Computed values

V4CrMo (Cmmm) | r2SCAN | incompressibility: 217 GPa